Calculated properties

Crystal; Case; Method; EA [eV]
BSe; two-dimensional (2D) nanosheet, two layers, parallel, Se over B; mBEEF; 3.00